Computed values

At the r2SCAN level, a CrTa₃Se₆(0001) slab (P6₃22) shows a NH₂ adsorption energy (r2SCAN) of -0.68 eV.